DFT results

C5H7ClN2O3S in P21/c by r2SCAN+rVV10 → electrons per atom (filled shells, C 2p) 2.7, band centre from the valence band top (filled shells, C 2p) -4.42 eV, electrons per atom (filled shells, H 1s) 0.6, band centre from the valence band top (filled shells, H 1s) -5.92 eV, electrons per atom (filled shells, O 2p) 4.9, band centre from the valence band top (filled shells, O 2p) -2.36 eV
Y4Co3Zn in Pmm2 by r²SCAN → electrons per atom (filled shells, Y 4d) 2.2, band centre from the Fermi level (filled shells, Y 4d) -1.71 eV, electrons per atom (filled shells, Co 3d) 7.9, band centre from the Fermi level (filled shells, Co 3d) -2.14 eV, electrons per atom (filled shells, Zn 3d) 9.9, band centre from the Fermi level (filled shells, Zn 3d) -7.37 eV
orthorhombic intermetallic La3Pt5Zn6 in Pmmn by r²SCAN → electrons per atom (filled shells, Zn 3d) 10, band centre from the Fermi level (filled shells, Zn 3d) -7.42 eV
orthorhombic silver bismuth ruthenium oxide AgBi2RuO8 in Cmmm by r²SCAN → electrons per atom (filled shells, Ag 4d) 9.3, band centre from the Fermi level (filled shells, Ag 4d) -3.35 eV, electrons per atom (filled shells, Bi 6s) 1.3, band centre from the Fermi level (filled shells, Bi 6s) -9.42 eV, electrons per atom (filled shells, Bi 6p) 1.1, band centre from the Fermi level (filled shells, Bi 6p) -5.09 eV
C22H28CuN2O10 in P-1 by r2SCAN+rVV10 → electrons per atom (filled shells, C 2p) 2.6, band centre from the valence band top (filled shells, C 2p) -5.87 eV, electrons per atom (filled shells, O 2p) 4.5, band centre from the valence band top (filled shells, O 2p) -4.42 eV
K3Ag2SnCl9 in P-3m1 by r2SCAN+rVV10 → electrons per atom (filled shells, Sn 5p) 1.8, electrons per atom (filled shells, Cl 3p) 5.6, band centre from the Fermi level (filled shells, Cl 3p) -3.24 eV
monoclinic Re3S4Br in P21/c by r²SCAN → electrons per atom (filled shells, Re 5d) 5.5, band centre from the valence band top (filled shells, Re 5d) -3.04 eV, electrons per atom (filled shells, S 3p) 4.4, band centre from the valence band top (filled shells, S 3p) -3.05 eV, electrons per atom (filled shells, Br 4p) 5.3, band centre from the valence band top (filled shells, Br 4p) -2.75 eV
rhombohedral Bi2Sb2Po3Se3 in R3m by r2SCAN+rVV10 → electrons per atom (filled shells, Bi 6s) 2.0, band centre from the valence band top (filled shells, Bi 6s) -10.72 eV, electrons per atom (filled shells, Bi 6p) 2.5, electrons per atom (filled shells, Sb 5s) 1.9, band centre from the valence band top (filled shells, Sb 5s) -8.70 eV, electrons per atom (filled shells, Sb 5p) 2.7
rhombohedral lanthanum magnesium nitride La2MgN in R3m by r2SCAN+rVV10 → electrons per atom (filled shells, La 5d) 2.0, band centre from the Fermi level (filled shells, La 5d) -1.92 eV, electrons per atom (filled shells, La 4f) 0.2, band centre from the Fermi level (filled shells, La 4f) -1.93 eV, electrons per atom (filled shells, N 2p) 3.8, band centre from the Fermi level (filled shells, N 2p) -3.30 eV
monoclinic strontium copper phosphide Sr3Cu2P4 in C2/m by r²SCAN → electrons per atom (filled shells, Cu 3d) 9.7, band centre from the Fermi level (filled shells, Cu 3d) -3.54 eV, electrons per atom (filled shells, P 3p) 4.3, band centre from the Fermi level (filled shells, P 3p) -3.19 eV
HoAgPb in P63mc by r²SCAN → electrons per atom (filled shells, Ho 5d) 2.1, band centre from the Fermi level (filled shells, Ho 5d) -2.52 eV, electrons per atom (filled shells, Ag 4d) 9.7, band centre from the Fermi level (filled shells, Ag 4d) -5.59 eV, electrons per atom (filled shells, Pb 6s) 1.5, band centre from the Fermi level (filled shells, Pb 6s) -9.45 eV
beta-Pt3Nb by r²SCAN → electrons per atom (filled shells, Nb 4d) 4.1, band centre from the Fermi level (filled shells, Nb 4d) -3.60 eV, electrons per atom (filled shells, Pt 5d) 8.9, band centre from the Fermi level (filled shells, Pt 5d) -3.88 eV
C18H28CoN6O12 in P-1 by r2SCAN+rVV10 → electrons per atom (filled shells, N 2p) 3.3, band centre from the valence band top (filled shells, N 2p) -5.90 eV, electrons per atom (filled shells, H 1s) 0.6, band centre from the valence band top (filled shells, H 1s) -6.72 eV, electrons per atom (filled shells, Co 3d) 7.2, band centre from the valence band top (filled shells, Co 3d) -1.70 eV
La8Co4Au in C2/m by r²SCAN → electrons per atom (filled shells, La 5d) 2.3, band centre from the Fermi level (filled shells, La 5d) -1.54 eV, electrons per atom (filled shells, La 4f) 0.2, band centre from the Fermi level (filled shells, La 4f) -1.50 eV, electrons per atom (filled shells, Co 3d) 7.9, band centre from the Fermi level (filled shells, Co 3d) -1.65 eV
CeTcIrSi2 in I-4m2 by r²SCAN → electrons per atom (filled shells, Ce 5d) 2.3, band centre from the Fermi level (filled shells, Ce 5d) -2.82 eV, electrons per atom (filled shells, Ce 4f) 1.1, band centre from the Fermi level (filled shells, Ce 4f) -0.54 eV, electrons per atom (filled shells, Tc 4d) 6.4, band centre from the Fermi level (filled shells, Tc 4d) -2.10 eV
hexagonal rubidium gallium fluoride Rb3Ga2F9 in P63/mmc by r²SCAN → electrons per atom (filled shells, F 2p) 5.7, band centre from the valence band top (filled shells, F 2p) -1.06 eV
cubic intermetallic SrNi4In in F-43m by r²SCAN → electrons per atom (filled shells, Ni 3d) 8.9, band centre from the Fermi level (filled shells, Ni 3d) -1.54 eV, electrons per atom (filled shells, In 5s) 1.4, band centre from the Fermi level (filled shells, In 5s) -5.86 eV, electrons per atom (filled shells, In 5p) 2.4, band centre from the Fermi level (filled shells, In 5p) -3.10 eV
NiCu3Ga2 in C2/m by r²SCAN → electrons per atom (filled shells, Ni 3d) 8.9, band centre from the Fermi level (filled shells, Ni 3d) -2.01 eV, electrons per atom (filled shells, Cu 3d) 9.8, band centre from the Fermi level (filled shells, Cu 3d) -3.23 eV, electrons per atom (filled shells, Ga 4s) 1.2, band centre from the Fermi level (filled shells, Ga 4s) -7.07 eV
hexagonal intermetallic TaCoGa in P-62m by r²SCAN → electrons per atom (filled shells, Ta 5d) 4.1, band centre from the Fermi level (filled shells, Ta 5d) -3.03 eV, electrons per atom (filled shells, Co 3d) 7.8, band centre from the Fermi level (filled shells, Co 3d) -2.48 eV, electrons per atom (filled shells, Ga 4s) 1.1, band centre from the Fermi level (filled shells, Ga 4s) -7.85 eV
cubic intermetallic La2NiGa6 in Fm-3m by r²SCAN → electrons per atom (filled shells, La 5d) 2.4, band centre from the Fermi level (filled shells, La 5d) -2.60 eV, electrons per atom (filled shells, La 4f) 0.2, band centre from the Fermi level (filled shells, La 4f) -1.59 eV, electrons per atom (filled shells, Ni 3d) 8.8, band centre from the Fermi level (filled shells, Ni 3d) -2.04 eV
tetragonal protactinium palladium phosphide PaPdP2 in I4/mmm by r²SCAN → electrons per atom (filled shells, Pa 6d) 3.0, electrons per atom (filled shells, Pa 5f) 1.8, band centre from the Fermi level (filled shells, Pa 5f) -1.58 eV, electrons per atom (filled shells, Pd 4d) 9.2, band centre from the Fermi level (filled shells, Pd 4d) -3.43 eV, electrons per atom (filled shells, P 3p) 3.3
cubic tantalum iridium germanide TaIrGe in F-43m by r²SCAN → electrons per atom (filled shells, Ge 4p) 3.1, band centre from the valence band top (filled shells, Ge 4p) -3.21 eV
orthorhombic bismuth aluminum oxide BiAlO3 in Pmc21 by r²SCAN → electrons per atom (filled shells, O 2p) 5.1, band centre from the valence band top (filled shells, O 2p) -2.73 eV
Rb2FeBr4 in P-1 by r2SCAN+U+rVV10 → electrons per atom (filled shells, Rb 4p) 6.0, band centre from the valence band top (filled shells, Rb 4p) -9.95 eV, electrons per atom (filled shells, Fe 3d) 6.2, band centre from the valence band top (filled shells, Fe 3d) -3.69 eV, electrons per atom (filled shells, Br 4p) 5.7, band centre from the valence band top (filled shells, Br 4p) -1.93 eV
orthorhombic intermetallic Y2MgZn2 in Cmmm by r²SCAN → electrons per atom (filled shells, Y 4d) 2.5, band centre from the Fermi level (filled shells, Y 4d) -1.44 eV, electrons per atom (filled shells, Zn 3d) 9.9, band centre from the Fermi level (filled shells, Zn 3d) -7.25 eV
Pb2ReF8 in P-1 by r2SCAN+rVV10 → electrons per atom (filled shells, Pb 6s) 1.9, band centre from the valence band top (filled shells, Pb 6s) -6.17 eV, electrons per atom (filled shells, Pb 6p) 0.7, band centre from the valence band top (filled shells, Pb 6p) -5.10 eV, electrons per atom (filled shells, Re 5d) 4.3, band centre from the valence band top (filled shells, Re 5d) -3.42 eV
tetragonal intermetallic Rh4ZnIn3 in P4/mmm by r²SCAN → electrons per atom (filled shells, In 5p) 2.0, band centre from the Fermi level (filled shells, In 5p) -4.21 eV
tetragonal intermetallic Fe10GaAl5 in I422 by r²SCAN → electrons per atom (filled shells, Al 3p) 2.6, band centre from the Fermi level (filled shells, Al 3p) -3.73 eV
monoclinic TbKGeS4 in P21 by r2SCAN+rVV10 → electrons per atom (filled shells, K 3p) 6.0, band centre from the valence band top (filled shells, K 3p) -12.79 eV, electrons per atom (filled shells, Tb 5d) 1.7, electrons per atom (filled shells, Ge 4s) 1.1, band centre from the valence band top (filled shells, Ge 4s) -9.82 eV, electrons per atom (filled shells, Ge 4p) 2.2
Nb3RhN in Cmcm by r²SCAN → electrons per atom (filled shells, Nb 4d) 3.9, band centre from the Fermi level (filled shells, Nb 4d) -2.82 eV, electrons per atom (filled shells, Rh 4d) 8.2, band centre from the Fermi level (filled shells, Rh 4d) -3.37 eV, electrons per atom (filled shells, N 2p) 4.0, band centre from the Fermi level (filled shells, N 2p) -6.28 eV
Y2Zn2Se in R-3m by r²SCAN → electrons per atom (filled shells, Y 4d) 2.3, band centre from the Fermi level (filled shells, Y 4d) -2.30 eV, electrons per atom (filled shells, Zn 3d) 9.9, band centre from the Fermi level (filled shells, Zn 3d) -7.22 eV, electrons per atom (filled shells, Se 4p) 4.7, band centre from the Fermi level (filled shells, Se 4p) -4.47 eV
monoclinic thorium titanate (ThTi2O6) in C2/c by r²SCAN → electrons per atom (filled shells, O 2p) 4.8, band centre from the valence band top (filled shells, O 2p) -1.97 eV